Computed values

Calculations on neutral antisite Al on the Cu sublattice in intermetallic TaCu$_{2}$Al (P4/mmm) (32-atom simulation cell) with SOGGA11 yield a DOS near E$_{F}$ (about ±0.4 eV) of 0.447 states/eV per atom.
With r2SCAN meta-GGA, we obtain for Cu replacing Sn in lead tin sulfide (PbSnS$_{2}$) (R$\bar{3}$m) (1/8 substitution) a cell length a of 4.172 angstrom, a unit-cell edge length c of 40.57 angstrom, a ⟨d⟩ from the doped site to its 6 NNs of 2.672 angstrom and a volume change per atom of -0.486 %.